With DFT (r2SCAN), we obtain for Y2MnS4 (Fd-3m) a K0 of 67 GPa.